Calculated properties

sphalerite (ZnS), Re_Zn defect | DFT-r2SCAN (remark: the spin is unsure) | on-site magnetic moment of Re in the 0 charge state, integrated over the PAW sphere 0.62 μB